Within rev-vdW-DF2, the conversion of adsorbed Ir(acac)3 into adsorbed Ir(CH3C(O)CC(CH3)O)(acac)2 plus adsorbed H on Ir(211) covered beforehand with 1.1 acac per nm² (1.82 nm² cell, acac: acetylacetonate) (remark: this method missed its lab check on clean surfaces' barriers; any barrier to entering the layer is left out) is found to have an Ea,app (from the gas-phase reactant) of -1.68 eV.
A surface Si atom (bonded to 3 N, and to Cl of the adsorbate; 0.3 Å below the adsorbate-free surface's top heavy atom) beside the adsorbed product of the step SiCl3* → SiCl2* + Cl* (earlier: Si2Cl6 dissociates at its bond to SiCl3; SiCl3 = trichlorosilyl) on beta-Si3N4 (0001) (clean surface) (at a coverage of 0.67/nm²) was studied in PBEsol ΔSCF on r²SCAN+rVV10 geometries (remark: its lab check passed, but had no case like this; the surface is metastable, as it has a lower form; the product may have lower forms), where its Si 2p3/2 binding energy (referenced to the vacuum level of the adsorbate-free surface, calibrated to one measured line) equals 107.08 eV and its Si 2p3/2 core-level shift with respect to the substrate line equals 0.36 eV.
Within PBEsol, Ru₁ on 3% biaxially strained (tensile) monolayer WSe2 (remark: the same calculation in r2SCAN+rVV10 missed its lab check on metal adatoms) is found to have a ΔE_ads from the free atom (negative = exothermic) of -3.232 eV.
Within DD-PBE0 on HSE06 geometries, Ga(Al)-Zn(Al) in sapphire (alumina) (charge +1, spin 1, about C1 symmetry, nucleus: Zn with 6 O at 1.92 to 2.23 Å, part of the defect, 2.23 Å from the atom with the most spin) (remark: HSE06, which gave the structure, may spread the hole too far; the isotropic part lacks core polarization) is found to have an a_iso(⁶⁷Zn) of -63.6 MHz and a Zn-67 anisotropic HFCC A_dip (A∥ = A_iso + 2A_dip) of -5.85 MHz.
Si on C's site next to vanadium (V, which isn't a vacancy) on Si's site in 4H-SiC [P63mc] (4H polytype, charge -1, spin 1, on the quasi-cubic site of C and the quasi-cubic site of Si, about C3v symmetry, nucleus: Si with 3 C at 1.88 to 1.89 Å and 1 Si at 2.17 Å, 3.78 Å from the atom with the most spin, mean of 3 alike) was studied in PBEsol on HSE06 geometries (remark: the isotropic part lacks core polarization), where its isotropic hyperfine constant a(²⁹Si) equals -14.2 MHz and its silicon-29 dipolar hyperfine coupling constant (A∥ − A_iso)/2 equals -0.87 MHz.
Within RPBE ΔSCF on r²SCAN+rVV10 geometries, a surface W atom (bonded to 10 W, and to Cl of the adsorbate; level with the adsorbate-free surface's top heavy atom; one of 4 alike) beside intact adsorbed Si2Cl6 on adsorbate-free W(110) (at a coverage of 0.88/nm²) (remark: its lab check passed, but had no case like this; at best metastable, as a reacted form is lower) is found to have a W 4f7/2 core-level binding energy relative to EF (calibrated against one experimental peak) of 31.22 eV and a W 4f7/2 core-level shift with respect to the substrate line of -0.17 eV.
the aqueous cleavage of the Si-O bond of SiF3-OSi(OH)3 (a cluster model of SiO2) by OH⁻ (4 further explicit waters, etchant at 1 mol/L, associative path) was studied in LC-ωPBE-D3(BJ)/SMD//B3LYP-D4 (remark: this method missed its lab check; the change with temperature is unreliable), where its base-10 logarithm of the per-bond Eyring rate in s⁻¹ at 80 °C and an etchant concentration of 1 mol L⁻¹ equals 3.3.
Within vdW-DF2, N2O adsorbed on bare TiN(111), ending in Ti (coverage 1.08 per nm², reacted: split into N2 (on Ti) and O (on Ti), 1 N-O bond opened) (remark: the same calculation in r2SCAN+rVV10 missed its lab check; other products may be lower) is found to have a reactive chemisorption energy, gas-phase reference (negative = exothermic) of -9.15 eV.
Within ωB97X-D3(BJ), the activated complex in the gas-phase protolytic reaction between GeCl3NH2 and NH3 that yields GeCl2(NH2)2 and HCl (singlet reaction channel) is found to have an imaginary frequency magnitude of 92 cm⁻¹ and a Hirshfeld charge of the first reactant fragment of -0.29 e.
Within HSE06, a vacancy of O next to a vacancy of Zr in HfZrO4 [Pc] (on the O site with 1 Hf + 2 Zr neighbours at a mean 2.11 Å, net spin 0 μB at charge -2 and 1 μB at charge -3) (remark: such barriers missed their lab check, and real ones can be far lower) is found to have a classical electron capture barrier at charge -2 from the configuration coordinate diagram of 0.07 eV and a Marcus-theory energy barrier to electron capture, initial charge -2 of 0.07 eV.
S(O) in β-gallium oxide [C2/m] (charge +1, spin 1/2, on the O site with 3 Ga at a mean 1.91 Å, about C1 symmetry, nucleus: Ga with 3 O at 1.80 to 1.83 Å and 1 S at 2.22 Å, 2.22 Å from the atom with the most spin) was studied in HSE06 (remark: this charge is never the stable one; the isotropic part lacks core polarization), where its isotropic hyperfine parameter a(⁶⁹Ga) equals -41.9 MHz and its ⁶⁹Ga anisotropic hyperfine parameter b (A∥ = a + 2b) equals -1.41 MHz.
perovskite BaZrO3 with 2 La for Ba and 1 Ba vacancy in 8 formula units (lowest arrangement found, stress-free, space group Pm, pseudocubic axes a ≤ b ≤ c, single domain at 0 K and fixed strain) was studied in LDA (remark: the same calculation in r2SCAN+rVV10 missed its lab check; the cell is polar, so this may be a frozen ferroelectric's response), where its avg. static dielectric constant κ equals 39.3, its static dielectric constant ε0 in the a direction equals 50.8, its static dielectric constant along b equals 33.3 and its c-axis static dielectric constant equals 33.9.
Within r²SCAN, W(Hf) in ferroelectric orthorhombic hafnium oxide (spin state with total moment 1 μB for defect charge -5 and 0 μB for defect charge -6) (remark: one charge is never the lowest (negative U); the same atoms are lower as another defect; an unsure charge correction; one charge would lose its carrier to a band; the host itself traps this carrier about as well; this method missed its lab check) is found to have a transition level ε(-6/-5) measured from the VBM of 4.99 eV and a transition level ε(-6/-5) measured down from the CBM of -0.06 eV.
Within r²SCAN, wurtzite AlN alloyed with Y at 8.33% of the cation sites ((0001) thin film, -1% epitaxial strain, one Al44Y4N48 SQS supercell, lowest unconstrained path found for ferroelectric switching of 48 f.u.) (remark: not checked against measurements) is found to have a transition-state energy for polarization switching, relative to the initial polar state of 69.5 meV per formula unit.
Within r²SCAN+rVV10 on r²SCAN geometries, interstitially incorporated Rh in amorphous Zn2SiO4 (charge state +3, EF at midgap, averaged over the lowest-energy site of each cell) (remark: not checked against measurements; a learned potential made the glass) is found to have an E_sol (ref. bulk Rh) of 2.17 eV and a solution energy relative to a free Rh atom of -3.62 eV.
Within HSE06, C on Si's site next to interstitial F in α-quartz SiO2 [P3221] (net spin 1 μB at charge -2 and 0 μB at charge -3) (remark: it has rearranged away from the named sites; the pair isn't bound at some charges; an unsure charge correction) is found to have a transition level ε(-3/-2) measured from the VBM of 7.10 eV and a transition level ε(-3/-2) measured down from the CBM of 0.72 eV.
the reaction Al(N(CH3)2)Cl2* → AlCl2* + N(CH3)2* on Al/Ru-terminated RuAl(110) was studied in r²SCAN+rVV10//rev-vdW-DF2 (remark: the same calculation in rev-vdW-DF2 missed its lab check; the slab's lower magnetic state isn't used; the top lies below the separated reactants or products), where its Ea from the adsorbed reactant equals 0.60 eV and its Ea,app (from the gas-phase reactant) equals -2.40 eV.
Within PBEsol ΔSCF on r²SCAN+rVV10 geometries, a surface O atom (bonded to 4 Zn; 1.6 Å below the adsorbate-free surface's top heavy atom) beside intact adsorbed iPrOH on fluorinated wurtzite ZnO(10-10), with 11.9 F per nm² (coverage 0.75 per nm²) (remark: its lab check passed, but had no case like this; the surface is metastable, as it has a lower form; a bond of the surface opens) is found to have an O 1s binding energy (referenced to the vacuum level of the adsorbate-free surface, calibrated to one measured line) of 537.32 eV and an O 1s core-level shift with respect to the substrate line of 0.13 eV.
Hf on In's site next to a vacancy of In in bixbyite In2O3 [Ia-3] (charge -1, spin 1/2, on the In site with 6 O at a mean 2.18 Å and the In site with 6 O at a mean 2.19 Å, about C1 symmetry, nucleus: In with 6 O at 2.10 to 2.27 Å, 2.22 Å from the atom with the most spin) was studied in PBEsol on HSE06 geometries (remark: this charge is never the stable one; the isotropic part lacks core polarization), where its Fermi contact hyperfine parameter a of ¹¹⁵In equals -88.8 MHz and its ¹¹⁵In dipolar hyperfine coupling T (A∥ = A_iso + 2T) equals -2.32 MHz.
The reaction 1/2 H2(g) → H(surface) on Co(0001) slab, initially bare, with H surface coverage of 6.3 atoms per square nanometre (A = 0.63 nm² per surface cell) was studied in r²SCAN+rVV10 (remark: this method missed its lab check), where its average ΔE of reaction over the coverage range from zero to the present coverage equals -0.63 eV and its mean ΔE_rxn from 4.8 nm⁻² up to this coverage equals -0.63 eV.
An O atom (bonded to 3 In and 1 Zn; 2.65 Å from the defect) at an O vacancy holding one H (charge -1; as H on metal; the missing O was bonded to 1 Ga and 2 Zn; nearest metals Zn at 1.6 Å, Ga at 1.6 Å, Zn at 2.6 Å, Zn at 2.7 Å and Zn at 3.4 Å) in amorphous In-Ga-Zn oxide (In:Ga:Zn = 2:1:1) was studied in HSE06 on r²SCAN geometries (remark: such values missed their lab check; a learned potential made the glass; it may ionize in a larger cell; metals trap two of the electrons, and in HSE06 such forms are almost never as stable as charge +1), where its ¹⁷O quadrupolar coupling constant C_Q equals 4.08 MHz.
An O atom (bonded to 4 In; 3.98 Å from the defect) at interstitial H (charge +1; as a hydroxyl; nearest metals In at 2.3 Å, In at 2.5 Å, In at 2.8 Å, In at 2.8 Å and In at 2.8 Å) in a-In-Ga-O (cation ratio In:Ga = 2:1) was studied in r²SCAN (remark: not checked against measurements; a learned potential made the glass; without the cell's charged background, about 0.2 eV higher per unit of positive charge; with the core hole its sign may differ), where its initial-state O 1s core-level binding energy shift relative to the O average in the defect-free film equals -0.05 eV and its initial-state O 1s core-level shift (CLS) from the same atom's binding energy in the pristine structure equals -0.02 eV.
Within RPBE//r²SCAN+rVV10, the reaction Si2H5* + H* → SiH2* + SiH4(g) (elimination from an adsorbed fragment; the group's SiH3 leaves with the other site's H, and its Si atom bonds to that site) at the two atoms of one dimer (Ge-Si2H5 and Ge-H) on otherwise H-covered Ge(001)-2×1 (2.56 nm² cell) (remark: not checked against measurements; a lower path may exist; a spin crossing wasn't calculated) is found to have an activation energy (largest minimum-to-saddle rise) of 2.17 eV and a reverse activation energy, taken as the largest rise from a minimum to a saddle point of 1.07 eV.
Within r²SCAN ΔSCF on r²SCAN+rVV10 geometries, a surface Ru atom (bonded to 9 Ru, and to C of the adsorbate; level with the adsorbate-free surface's top heavy atom; one of 2 alike) beside intact adsorbed Mo(C6H6)2 on bare Ru(0001) (coverage 0.99 per nm²) (remark: its lab check passed, but had no case like this; partly dissociated, with a bond stretched by over 18%; at best metastable, as a reacted form is lower) is found to have a Ru 3d5/2 core-level binding energy relative to EF (calibrated against one experimental peak) of 279.68 eV, a Ru 3d5/2 core-level shift with respect to the substrate line of -0.32 eV, a Ru 3d5/2 BE shift from the substrate line (initial-state part only) of -0.24 eV and a ΔBE_final(Ru 3d5/2) vs. substrate peak of -0.08 eV.
diffusion of the Mo vacancy along the coincidence interface of tetragonal MoSi2(110) with Si-terminated 3C-SiC(111) (matched at 4:9 surface cells, rotated by 0.1°, SiC strained by -2% and -2.3%) was studied in PBEsol (remark: the same calculation in r2SCAN missed its lab check; an idealized interface), where its energy barrier to migration along [-111] equals 3.71 eV, its Em in the plane, perpendicular to [-111] equals 3.71 eV, its migration barrier along the easiest direction, referenced to bulk equals -1.92 eV and its migration barrier in the easiest direction minus the bulk's, plus the segregation energy equals -3.26 eV.
A Zn atom (bonded to 4 O; 2.42 Å from the defect) (the lower in coupling of 2 such) at interstitial H (charge +1; as a hydroxyl; nearest metals Ga at 2.2 Å, Zn at 2.4 Å, Zn at 2.4 Å, Zn at 2.5 Å and In at 2.7 Å) in amorphous InGaZnO4 (cooled at 3 K/ps) was studied in r²SCAN (remark: such values missed their lab check; a learned potential made the glass), where its electric quadrupole interaction constant C_Q(⁶⁷Zn) equals -25.7 MHz and its asymmetry parameter η of the electric field gradient tensor equals 0.17.
F(S)-N(S) in molybdenite (molybdenum disulfide) [P63/mmc] (2H polytype, at the measured lattice, charge 0, C3v symmetry, local vibrational mode: the 3rd highest of 3, mostly of atoms other than the defect's N and F, in a phonon gap) was studied in RPBE (remark: its lab check passed, but had no case like this), where its ν_harm equals 248 cm⁻¹.
Within r²SCAN-D4//ωB97X-D3(BJ), the pre-reaction complex of the gas-phase ligand exchange CoCl2 + SiH(CH3)3 → CoHCl + SiCl(CH3)3 (on the quartet potential energy surface) (remark: not checked against measurements) is found to have a relative enthalpy ΔH at 298 K (isolated reactants taken as zero) of -61.0 kJ/mol.
An In atom (bonded to 5 O at 2.06 to 2.32 Å) in a-In-Ga-O (cation ratio In:Ga = 1:2) (defect-free quenched configuration #3) was studied in r²SCAN with semicore states (remark: such values missed their lab check, which had only other elements; a learned potential made the glass), where its quadrupole coupling constant C_Q of ¹¹⁵In equals -149 MHz.
A freestanding [001]-oriented nanowire, 1.06 nm in diameter, of titanium monosilicide (TiSi) [Pnma] (30 atoms per unit cell, composition Ti15Si15) was studied in PBEsol on rescaled r²SCAN geometries, where its maximum magnetic moment per atomic site equals 0.40 μ_B, its minimum local magnetic moment (negative if antiparallel to the largest) equals -0.01 μ_B and its net total of the atom-resolved magnetic moments (30-atom cell) equals 1.16 μ_B.
Within HSE06, O-vacancy defect near the interface between HfO2 and GaAs(110) (0.8 Å into the amorphous HfO2 from interface 1, the upper (110) face of GaAs against HfO2, at a site bonded to 1 Ga + 2 Hf, Fermi level at the VBM of GaAs, against O2 molecules) (remark: one site in one model; a lower structure may be missing; not checked against measurements) is found to have a formation energy (q = +2) of 5.47 eV.
As(C)-N(C) in carbon (C) [Fd-3m] (charge +1, spin 1/2, about Cs symmetry, nucleus: C with 4 C at 1.53 to 1.55 Å, 2.34 Å from the atom with the most spin) was studied in DD-PBE0 on HSE06 geometries, where its carbon-13 contact hyperfine coupling equals 24.0 MHz, its dipolar part of the ¹³C hyperfine interaction, (A∥ − A_iso)/2 equals 2.37 MHz and its spin-up minus spin-down electron count in the atom's Voronoi cell equals 0.021 electrons.